Simulation summary

r2SCAN+rVV10 with HSE06 band edges predicts that ZrO2(001) (P4_2/nmc) on a HfZrO4(001) (P-1) [baddeleyite (001)] substrate has a valence band discontinuity ΔE_v (positive if higher in the film) of -0.594 eV and a conduction band discontinuity ΔE_c (positive if higher in the film) of -0.270 eV.
r2SCAN+rVV10 gives the Ca2V2O7(101) (P-1)/In2O3(100) (Ia-3) interface a shortest distance across the interface of 1.75 Å.